{"formula": "Ti4CoCu3", "sg": "I4mm, no. 107", "xc": "rev-vdW-DF2", "DOS within ~0.4 eV of E_F [states/eV per atom]": 0.931}